DFT results

With r²SCAN, we obtain for RuIr5Ga6 (Immm) an elastic shear modulus of 95.9 GPa, a Young's modulus (Y) of 254 GPa, a Poisson ratio (ν) of 0.33, a D_calc of 14.9 g/cm^3, a bulk modulus of 245 GPa and a universal anisotropic index of 0.07.
With r²SCAN, we obtain for SrCaGa3 (Cmcm, #63) an elastic shear modulus of 32.2 GPa, a Young's modulus (Y) of 77.9 GPa, a Poisson ratio (ν) of 0.21, a D_calc of 4.30 g/cm^3, a bulk modulus of 44.1 GPa and a universal anisotropic index of 0.10.
With r²SCAN, we obtain for YNi2As2 (P4/nmm, #129) an elastic shear modulus of 48.9 GPa, a Young's modulus (Y) of 131 GPa, a Poisson ratio (ν) of 0.34, a D_calc of 7.44 g/cm^3, a bulk modulus of 134 GPa and a universal anisotropic index of 0.13.
When SO2 (phase not stated) is measured, the density is 1.928 g/cm³ (82 K). Calculations on sulfurous anhydride (Aea2, #41) with r²SCAN+rVV10 yield an elastic shear modulus of 6.5 GPa, a Young's modulus (Y) of 16.4 GPa, a Poisson ratio (ν) of 0.27, a D_calc of 2.09 g/cm^3, a bulk modulus of 11.6 GPa and a universal anisotropic index of 1.8.
With r²SCAN+rVV10, we obtain for lanthanum fluoroselenide (Pnma, #62) an elastic shear modulus of 17.3 GPa, a Young's modulus (Y) of 47.7 GPa, a Poisson ratio (ν) of 0.37, a D_calc of 5.22 g/cm^3, a bulk modulus of 62.0 GPa and a universal anisotropic index of 2.2.
Calculations on Sc2Se2S (C2/m, #12) with r²SCAN yield an elastic shear modulus of 38.5 GPa, a Young's modulus (Y) of 93.6 GPa, a Poisson ratio (ν) of 0.22, a D_calc of 4.01 g/cm^3, a bulk modulus of 54.8 GPa and a universal anisotropic index of 0.12.
With r²SCAN+rVV10, we obtain for InAlSb2 (I-42d) an elastic shear modulus of 27.2 GPa, a Young's modulus (Y) of 69.4 GPa, a Poisson ratio (ν) of 0.28, a D_calc of 5.05 g/cm^3, a bulk modulus of 51.8 GPa and a universal anisotropic index of 0.53.
Calculations on SrCa2Pd2Pt7 (R-3m) with r²SCAN yield an elastic shear modulus of 64.1 GPa, a Young's modulus (Y) of 169 GPa, a Poisson ratio (ν) of 0.32, a D_calc of 13 g/cm^3, a bulk modulus of 153 GPa and a universal anisotropic index of 0.31.
Calculations on LiDyGe (P-62m) with r²SCAN yield an elastic shear modulus of 52.2 GPa, a Young's modulus (Y) of 123 GPa, a Poisson ratio (ν) of 0.18, a D_calc of 6.62 g/cm^3, a bulk modulus of 64.3 GPa and a universal anisotropic index of 0.24.
Calculations on Sr3Ca4Sn3N2 (Cmmm) with r²SCAN yield an elastic shear modulus of 36.8 GPa, a Young's modulus (Y) of 87.5 GPa, a Poisson ratio (ν) of 0.19, a D_calc of 4.27 g/cm^3, a bulk modulus of 46.5 GPa and a universal anisotropic index of 0.17.
With r²SCAN, we obtain for Ti2Zn3 (P4/m, #83) an elastic shear modulus of 48.9 GPa, a Young's modulus (Y) of 128 GPa, a Poisson ratio (ν) of 0.30, a D_calc of 6.41 g/cm^3, a bulk modulus of 109 GPa and a universal anisotropic index of 2.0.
With r²SCAN, we obtain for HfRu4Zn2Ge (P4/mmm, #123) an elastic shear modulus of 97.7 GPa, a Young's modulus (Y) of 254 GPa, a Poisson ratio (ν) of 0.30, a D_calc of 11.5 g/cm^3, a bulk modulus of 212 GPa and a universal anisotropic index of 0.21.